Computed values

## Sm2O2(CO3) (Pbcn)
r²SCAN results
density ρ: 6.23 g/cm^3
formation energy with respect to competing phases: 41 meV/atom